First-principles data

According to HSE06 ΔSCF on r²SCAN+rVV10 geometries, a C atom (bonded to 3 H and N; one of 8 alike) of intact adsorbed Ti(NMe2)4 on amorphous Si3N4 with areal densities of 4.3 × 10¹⁴ NH2/cm² and 4.3 × 10¹⁴ NH/cm² (coverage 0.86 per nm²) (remark: its lab check passed, but had no case like this; one small patch, and a learned potential made the glass; the surface is metastable, as it has a lower form; partly dissociated, with a bond stretched by over 18%; a bond of the surface opens) has a core-level C 1s binding energy (from the vacuum level of the adsorbate-free surface, calibrated to one measured line) of 290.03 eV. At the r²SCAN ΔSCF on r²SCAN+rVV10 geometries level, a C atom (in C5H7O2; bonded to H and 2 C) of reacted acetylacetone (enol) (split into C5H7O2 (on Si) and H (on O)) on dehydrated amorphous SiO2 with strained, exposed Si sites and 1.4 free OH/nm² (coverage 0.69 per nm²) (remark: its lab check passed, but had no case like this; one small patch, and a learned potential made the glass; the surface is metastable, as it has a lower form; other products may be lower) shows a core-level C 1s binding energy (from the vacuum level of the adsorbate-free surface, calibrated to one measured line) of 290.95 eV. At the PBEsol ΔSCF on r²SCAN+rVV10 geometries level, a C atom (bonded to H and 2 N) of intact adsorbed imidazole on Ru(0001), with a quarter layer of O in hcp hollows (2×2) (coverage 0.99 per nm²) (remark: its lab check passed, but had no case like this) shows a core-level C 1s binding energy (from the Fermi level, calibrated to one measured line) of 285.96 eV. At the HSE06 ΔSCF level, the mean line of the regular C atoms inside the 4H-SiC in a stack of SiO2 on (1-100) 4H-SiC (remark: one small model of the interface) shows a core-level C 1s binding energy (from the valence band maximum of 4H-SiC, calibrated to one measured line) of 281.51 eV. At the HSE06 ΔSCF on r²SCAN+rVV10 geometries level, a C atom (bonded to O and 2 C, and to O of the surface) of intact adsorbed hexafluoroacetylacetone (enol) on clean α-Al2O3(0001) surface (coverage 0.73 per nm²) (remark: its lab check passed, but had no case like this; at best metastable, as a reacted form is lower; a bond of the surface opens) shows a core-level C 1s binding energy (from the vacuum level of the adsorbate-free surface, calibrated to one measured line) of 294.46 eV. According to PBEsol ΔSCF on r²SCAN+rVV10 geometries, a C atom (bonded to H and 2 C, and to Ta of the surface; C-C 1.37 to 1.49 Å, C-surface Ta 2.78 Å; one of 2 alike) of intact adsorbed pyridine on clean c-TaN(100) with a distorted structure (coverage 0.65 per nm²) (remark: its lab check passed, but had no case like this; the thin slab distorts; the surface is metastable, as it has a lower form; the slab is probably too thin, so it may be 0.4 eV off) has a core-level C 1s binding energy (from the Fermi level, calibrated to one measured line) of 284.62 eV. According to r²SCAN ΔSCF on r²SCAN+rVV10 geometries, a C atom (in C4H9O; bonded to 3 H and C) of reacted butanal (turned into C4H9O (with H from the slab, on Si)) on Si0.5Ge0.5(100)-(2×1):H with one H per dimer atom (coverage 0.82 per nm²) (remark: one random arrangement of the alloy; other products may be lower) has a core-level C 1s binding energy (from the vacuum level of the adsorbate-free surface, calibrated to one measured line) of 289.42 eV. According to PBEsol ΔSCF on r²SCAN+rVV10 geometries, a C atom (bonded to 3 H and C; C-C 1.53 Å; 0.3 Å below the adsorbate-free surface's top heavy atom) of intact adsorbed GaEt3 on clean amorphous InGaZnO4 surface (coverage 0.86 per nm²) (remark: its lab check passed, but had no case like this; one small patch, and a learned potential made the glass; partly dissociated, with a bond stretched by over 18%; at best metastable, as a reacted form is lower) has a core-level C 1s binding energy (from the vacuum level of the adsorbate-free surface, calibrated to one measured line) of 290.16 eV. At the r²SCAN ΔSCF on r²SCAN+rVV10 geometries level, a C atom (in C8H27MoN4; bonded to 3 H and N; one of 8 alike) of reacted Mo(NMe2)4 (turned into C8H27MoN4 (with H3 from the slab, on O)) on TiN(111) covered by 2/3 ML O + 1/3 ML OH, both on the N sites that continue the bulk lattice (coverage 1.08 per nm²) (remark: its lab check passed, but had no case like this; an idealized termination; other products may be lower; the hole is probably overscreened in this small cell) shows a core-level C 1s binding energy (from the Fermi level, calibrated to one measured line) of 286.34 eV. According to RPBE ΔSCF on r²SCAN+rVV10 geometries, a C atom (bonded to O and Co, and to Ni of the surface) of intact adsorbed Co(CO)3(NO) on pristine (010) facet of Pnma NiSi (smallest lattice constant b) (coverage 0.89 per nm²) (remark: its lab check passed, but had no case like this; the thin slab distorts; the surface is metastable, as it has a lower form; partly dissociated, with a bond stretched by over 18%; a bond of the surface opens) has a core-level C 1s binding energy (from the Fermi level, calibrated to one measured line) of 285.80 eV. According to RPBE ΔSCF on r²SCAN+rVV10 geometries, a C atom (in C4H10AlO; bonded to 3 H and C; 3.7 Å above the adsorbate-free surface's top heavy atom) of reacted AlMe2(OiPr) (split into C4H10AlO (on Mo) and CH3 (on Mo)) on bare Mo(110) (coverage 0.89 per nm²) (remark: its lab check passed, but had no case like this; other products may be lower) has a core-level C 1s binding energy (from the Fermi level, calibrated to one measured line) of 285.20 eV. According to r²SCAN ΔSCF on r²SCAN+rVV10 geometries, a C atom (in C5HF6O2, which has no bond to the surface; bonded to O and 2 C; one of 2 alike) of reacted hexafluoroacetylacetone (enol) (split into C5HF6O2 (with no bond to the surface) and H (on N)) on amorphous Si2N2O with 1.7 NH2, 3.4 OH and 3.4 NH per nm² (coverage 0.85 per nm²) (remark: its lab check passed, but had no case like this; one small patch, and a learned potential made the glass; the surface is metastable, as it has a lower form; other products may be lower) has a core-level C 1s binding energy (from the vacuum level of the adsorbate-free surface, calibrated to one measured line) of 291.73 eV. According to r²SCAN ΔSCF on r²SCAN+rVV10 geometries, a C atom (bonded to H and 2 C; one of 4 alike) of intact adsorbed MgCp2 on clean Si(100)-p(2×2) with buckled dimers (coverage 0.85 per nm²) (remark: its lab check passed, but had no case like this; partly dissociated, with a bond stretched by over 18%; less sure, as electrons probably drifted into a level that the hole pulls down) has a core-level C 1s binding energy (from the vacuum level of the adsorbate-free surface, calibrated to one measured line) of 289.34 eV. At the r²SCAN ΔSCF on r²SCAN+rVV10 geometries level, a C atom (in C4O4W; bonded to O and W; one of 3 alike) of reacted W(CO)6 (split into C4O4W (on Ir) and 2 × CO (on Ir)) on Ir(111) (clean surface) (coverage 0.98 per nm²) (remark: its lab check passed, but had no case like this; other products may be lower) shows a core-level C 1s binding energy (from the Fermi level, calibrated to one measured line) of 285.45 eV. At the r²SCAN ΔSCF on r²SCAN+rVV10 geometries level, a C atom (bonded to 2 O and C, and to W of the surface) of intact adsorbed acetic acid on W(110) (clean surface) (coverage 0.88 per nm²) (remark: its lab check passed, but had no case like this; at best metastable, as a reacted form is lower) shows a core-level C 1s binding energy (from the Fermi level, calibrated to one measured line) of 286.50 eV. According to PBEsol ΔSCF on r²SCAN+rVV10 geometries, a C atom (bonded to H, 2 C and Al; one of 3 alike) of gaseous triisopropylaluminium (Al(iPr)3) (isolated molecule) (remark: its lab check passed, but lacked some of these elements) has a core-level C 1s binding energy (from the vacuum level, calibrated to one measured line) of 289.46 eV and a core-level C 1s binding-energy shift (relative to C bonded to 4 H in gaseous CH4) of -1.38 eV. At the PBEsol ΔSCF on r²SCAN+rVV10 geometries level, a C atom (bonded to H, 2 C and Ru; one of 4 alike) of intact adsorbed tricarbonyl(1,3-cyclohexadiene)ruthenium on hydroxylated m-HfO2(-111) with terminal and bridging OH coverages of 2.3 and 2.3 nm⁻² (coverage 0.76 per nm²) (remark: its lab check passed, but had no case like this) shows a core-level C 1s binding energy (from the vacuum level of the adsorbate-free surface, calibrated to one measured line) of 290.05 eV. At the RPBE ΔSCF on r²SCAN+rVV10 geometries level, a C atom (bonded to H and 2 C, and to Ru of the surface; one of 2 alike) of intact adsorbed (benzene)(1,3-cyclohexadiene)ruthenium on pristine RuAl (110) facet (coverage 1.00 per nm²) (remark: its lab check passed, but had no case like this; partly dissociated, with a bond stretched by over 18%; at best metastable, as a reacted form is lower) shows a core-level C 1s binding energy (from the Fermi level, calibrated to one measured line) of 284.23 eV. According to r²SCAN ΔSCF on r²SCAN+rVV10 geometries, a C atom (bonded to H and 2 C, and to Ti of the surface) of intact adsorbed pyridine on TiSi2(001) (Strukturbericht C54, clean surface) (coverage 0.64 per nm²) (remark: its lab check passed, but had no case like this; the thin slab distorts; the surface is metastable, as it has a lower form) has a core-level C 1s binding energy (from the Fermi level, calibrated to one measured line) of 283.99 eV. At the HSE06 ΔSCF on r²SCAN+rVV10 geometries level, a C atom (in C3H9Si; bonded to 3 H and Si; one of 3 alike) of the adsorbed product of the step Si-H* + SiMe3(NMe2) → Si-SiMe3* + HNMe2 on hydrogen-terminated 4H-SiC(0001) with a single Si–H bond on every outermost Si atom (coverage 1.02 per nm²) (remark: its lab check passed, but had no case like this; the product may have lower forms) shows a core-level C 1s binding energy (from the vacuum level of the adsorbate-free surface, calibrated to one measured line) of 288.84 eV and a core-level C 1s binding-energy shift (relative to the substrate's own line) of 0.80 eV. At the RPBE ΔSCF on r²SCAN+rVV10 geometries level, a C atom (in C2H5; bonded to 3 H and C) of reacted GaEt3 (split into C4H10Ga (on Co and Si) and C2H5 (on Si)) on bare CoSi2(111), ending in a Si-Co-Si trilayer (coverage 0.91 per nm²) (remark: its lab check passed, but had no case like this; other products may be lower) shows a core-level C 1s binding energy (from the Fermi level, calibrated to one measured line) of 283.97 eV. According to r²SCAN ΔSCF on r²SCAN+rVV10 geometries, a C atom (bonded to 3 H and C) of gaseous 1-ethylcyclopentadiene (EtCpH) (isolated molecule) has a core-level C 1s binding energy (from the vacuum level, calibrated to one measured line) of 290.50 eV, a core-level C 1s binding-energy shift (relative to C bonded to 4 H in gaseous CH4) of -0.34 eV, an initial-state part of the C 1s shift (relative to C bonded to 4 H in gaseous CH4) of 0.28 eV and a final-state (screening) part of the C 1s shift (relative to C bonded to 4 H in gaseous CH4) of -0.62 eV. According to RPBE ΔSCF on r²SCAN+rVV10 geometries, a C atom (bonded to H, 2 C and Pt; C-C 1.43 Å, C-Pt 2.33 Å; one of 2 alike) of gaseous trimethyl(methylcyclopentadienyl)platinum (Pt(MeCp)Me3) (isolated molecule) (remark: its lab check passed, but lacked some of these elements) has a core-level C 1s binding energy (from the vacuum level, calibrated to one measured line) of 289.91 eV and a core-level C 1s binding-energy shift (relative to C bonded to 4 H in gaseous CH4) of -0.93 eV. At the r²SCAN ΔSCF on r²SCAN+rVV10 geometries level, a C atom (bonded to O and W, and to Cu of the surface; one of 2 alike) of intact adsorbed W(CO)6 on Cu(111) (clean surface) (coverage 1.14 per nm²) (remark: its lab check passed, but had no case like this; at best metastable, as a reacted form is lower) shows a core-level C 1s binding energy (from the Fermi level, calibrated to one measured line) of 285.91 eV.